{"compound": "Cr9CoIr2", "space_group": "Immm", "method": "MACE-MPA-0 (machine-learned potential)", "transverse speed of sound in a polycrystal [km/s]": 3.025, "elastic Debye temperature [K]": 435.4}
{"compound": "monoclinic AlMo3PtTiW2", "space_group": "#6", "method": "MACE-MPA-0 (machine-learned potential)", "transverse speed of sound in a polycrystal [km/s]": 2.917, "elastic Debye temperature [K]": 388.6}
{"compound": "La4Te2SeS5", "space_group": "P1", "method": "PET-OMAD-S (machine-learned potential)", "transverse speed of sound in a polycrystal [km/s]": 1.782, "elastic Debye temperature [K]": 202.4}
{"compound": "triclinic Cl4Sr", "space_group": "#2", "method": "DFT (PBEsol)", "transverse speed of sound in a polycrystal [km/s]": 1.288, "elastic Debye temperature [K]": 139.8}
{"compound": "orthorhombic Al2CoIrO8", "space_group": "#71", "method": "MACE-MPA-0 (machine-learned potential)", "transverse speed of sound in a polycrystal [km/s]": 3.431, "elastic Debye temperature [K]": 533.1}
{"compound": "orthorhombic Al3AsInP3", "space_group": "#25", "method": "PET-OMat-S (machine-learned potential)", "transverse speed of sound in a polycrystal [km/s]": 3.492, "elastic Debye temperature [K]": 407.9}
{"compound": "orthorhombic Ag2Ga2Se3Te", "space_group": "#42", "method": "PET-MAD-S 1.6 (machine-learned potential)", "transverse speed of sound in a polycrystal [km/s]": 1.713, "elastic Debye temperature [K]": 193.2}
{"compound": "rhombohedral Pt2Ti3V3", "space_group": "#155", "method": "MACE-MPA-0 (machine-learned potential)", "transverse speed of sound in a polycrystal [km/s]": 2.734, "elastic Debye temperature [K]": 368.9}
{"compound": "TaV3Cr2Co2", "space_group": "I4mm", "method": "PET-OMat-S (machine-learned potential)", "transverse speed of sound in a polycrystal [km/s]": 2.697, "elastic Debye temperature [K]": 385.9}
{"compound": "Sr5N2Se2", "space_group": "C2/m", "method": "DFT (PBEsol)", "transverse speed of sound in a polycrystal [km/s]": 2.264, "elastic Debye temperature [K]": 254.8}
{"compound": "monoclinic AlAsGa2InP3", "space_group": "#8", "method": "PET-OMat-S+D3(BJ) (machine-learned potential)", "transverse speed of sound in a polycrystal [km/s]": 3.049, "elastic Debye temperature [K]": 360.3}
{"compound": "monoclinic AgCu21Ir2", "space_group": "#10", "method": "PET-MAD-S 1.6 (machine-learned potential)", "transverse speed of sound in a polycrystal [km/s]": 2.327, "elastic Debye temperature [K]": 339.0}
{"compound": "Au7Cd2Ag", "space_group": "Cm", "method": "PET-MAD-S 1.6 (machine-learned potential)", "transverse speed of sound in a polycrystal [km/s]": 1.154, "elastic Debye temperature [K]": 148.3}
{"compound": "orthorhombic Mo2Nb3Si2V", "space_group": "#25", "method": "r2SCAN meta-GGA", "transverse speed of sound in a polycrystal [km/s]": 3.859, "elastic Debye temperature [K]": 515.6}
{"compound": "hexagonal InRuSiZr6", "space_group": "#174", "method": "PET-MAD-S 1.6 (machine-learned potential)", "transverse speed of sound in a polycrystal [km/s]": 2.483, "elastic Debye temperature [K]": 299.2}
{"compound": "monoclinic BCP2Ru4Y2", "space_group": "#12", "method": "PET-OMAD-S (machine-learned potential)", "transverse speed of sound in a polycrystal [km/s]": 3.138, "elastic Debye temperature [K]": 430.0}
{"compound": "cubic CoOs3V4", "space_group": "#229", "method": "r2SCAN meta-GGA", "remark": "doubtful", "transverse speed of sound in a polycrystal [km/s]": 3.231, "elastic Debye temperature [K]": 452.7}
{"compound": "rhombohedral AgPd4Sn", "space_group": "#146", "method": "PET-MAD-S 1.6 (machine-learned potential)", "transverse speed of sound in a polycrystal [km/s]": 1.835, "elastic Debye temperature [K]": 243.4}
{"compound": "BiSbGeO5", "space_group": "Cm", "method": "MACE-MPA-0+D3(BJ) (machine-learned potential)", "transverse speed of sound in a polycrystal [km/s]": 2.348, "elastic Debye temperature [K]": 317.4}
{"compound": "orthorhombic Ag6Ca3Si5Sn", "space_group": "#42", "method": "PET-MAD-S 1.6 (machine-learned potential)", "transverse speed of sound in a polycrystal [km/s]": 2.463, "elastic Debye temperature [K]": 302.0}
{"compound": "rhombohedral Ca2Ga7SrZn2", "space_group": "#166", "method": "r2SCAN meta-GGA", "transverse speed of sound in a polycrystal [km/s]": 2.532, "elastic Debye temperature [K]": 309.4}
{"compound": "monoclinic C4Hf6NZr2", "space_group": "#12", "method": "PET-MAD-S 1.6 (machine-learned potential)", "transverse speed of sound in a polycrystal [km/s]": 3.154, "elastic Debye temperature [K]": 418.0}
{"compound": "orthorhombic Mo2NbTa4", "space_group": "#65", "method": "PET-MAD-S 1.6 (machine-learned potential)", "transverse speed of sound in a polycrystal [km/s]": 2.391, "elastic Debye temperature [K]": 306.4}
{"compound": "monoclinic AsNSr2Zn", "space_group": "#11", "method": "DFT (PBEsol)", "transverse speed of sound in a polycrystal [km/s]": 2.638, "elastic Debye temperature [K]": 310.5}
{"compound": "monoclinic B8FeMn", "space_group": "#10", "method": "SevenNet-0 (machine-learned potential)", "transverse speed of sound in a polycrystal [km/s]": 4.541, "elastic Debye temperature [K]": 784.5}
{"compound": "triclinic CuGaMnS2Se", "space_group": "#1", "method": "PET-OMat-S (machine-learned potential)", "remark": "not the ground state", "transverse speed of sound in a polycrystal [km/s]": 2.349, "elastic Debye temperature [K]": 284.4}
{"compound": "monoclinic Os2Pd4Ru", "space_group": "#12", "method": "PET-MAD-S 1.6 (machine-learned potential)", "transverse speed of sound in a polycrystal [km/s]": 2.566, "elastic Debye temperature [K]": 351.3}
{"compound": "rhombohedral GeO6SnZn2", "space_group": "#146", "method": "rigid-ion Morse (force field)", "transverse speed of sound in a polycrystal [km/s]": 4.002, "elastic Debye temperature [K]": 611.8}
{"compound": "ZnGeSbP", "space_group": "I212121", "method": "DFT (PBEsol)", "transverse speed of sound in a polycrystal [km/s]": 2.622, "elastic Debye temperature [K]": 302.8}
{"compound": "Ru5PtAg4Cu4", "space_group": "P-1", "method": "SevenNet-l3i5 (machine-learned potential)", "transverse speed of sound in a polycrystal [km/s]": 1.874, "elastic Debye temperature [K]": 255.7}
{"compound": "monoclinic FeN3Pt3Ti6V2", "space_group": "#12", "method": "MACE-MPA-0 (machine-learned potential)", "transverse speed of sound in a polycrystal [km/s]": 2.973, "elastic Debye temperature [K]": 422.4}
{"compound": "rhombohedral Fe6V7", "space_group": "#166", "method": "r2SCAN meta-GGA", "remark": "doubtful", "transverse speed of sound in a polycrystal [km/s]": 3.660, "elastic Debye temperature [K]": 525.3}